First-principles data

Pt₃Bi₄Te₂ [P31m], (101̄0)-oriented surface, 18.3 Å film
functional: DFT-HSE06
work function φ: 4.70 eV

ScAgSn [P6₃mc], (101̄0)-oriented surface, 3.9 Å film
functional: DFT (LDA)
average DOS within approximately ±0.2 eV of the Fermi level: 1.256 states/eV per atom

LiScNiSi [F4̄3m], neutral Ni vacancy defect (Vac_Ni), 32-atom cell, from the pure elements
functional: DFT (LDA)
remark: doubtful: it includes the strain energy of another functional's geometry
formation energy: 2.26 eV

Cu₄TeSe₅ [Pmmn], substitutional S impurity at the Se site (S_Se) (next to 4 Cu), 1 in 20
functional: DFT-r2SCAN
average DOS within approximately ±0.4 eV of the Fermi level: 0.575 states/eV per atom

Rb₂KNaPb₄Sb₄ [Cm]
functional: DFT-HSE06
calculated energy gap: 0.55 eV

La₂Pt₅Zn₅ [Pmmm], substitutional Ag impurity at the Pt site (Ag_Pt) (next to 6 Zn), 1 in 10
functional: DFT-HSE06
substitutional energy: 1.39 eV

Ba2SrIn2As4 [C2/m]
functional: DFT-HSE06
calculated energy gap: 0.81 eV

Ti₂TaGe₆ [C222], (001)-oriented surface, 13.5 Å film
functional: DFT-HSE06
work function φ: 4.16 eV

MgLa₂Co₂ [P4/mbm], (100)-oriented surface, 10.9 Å film
functional: rVV10
work function φ: 2.56 eV

Ta₄V₂MnCo₅ [Amm2]
functional: SevenNet-0 (machine-learned potential)
average volume per atom: 13.4 Å^3/atom

Co₂Pt [I4₁/amd], (001)-oriented surface, 16.4 Å film
functional: N12
net spin moment: 1.28 μB/atom

La₂Pd₄AgSi₃ [P4̄m2], substitutional Sb impurity at the Si site (Sb_Si) (4-fold site), 1 in 12
functional: MACE-MPA-0 (machine-learned potential)
substitutional energy: -0.50 eV

NaCrSe₂ [P3̄m1]
functional: HSE06+SOC
calculated largest gap near E_F: 1.303 eV
calculated energy of the lowest unoccupied state relative to the highest occupied state: 1.303 eV
maximum local spin moment: 3.175 μB
largest orbital moment magnitude on any atom: 0.013 μB
observed: NaCrSe2 (R-3m): ordered moment = 2.36 μB (for Cr, powder neutron diffraction)

CoNiSi₂ [P2₁]
functional: r²SCAN+rVV10
average DOS within approximately ±0.2 eV of the Fermi level: 0.389 states/eV per atom

HgPbO₃ [R3̄], (112̄0)-oriented surface, 11.6 Å film
functional: DFT-PBEsol
E_vac − E_CBM: 6.47 eV

Pb7SnSe3Te5 [P1], In substituting for Pb (site 2 of 7), 1 in 14
functional: DFT-PBEsol
substitutional energy: 0.47 eV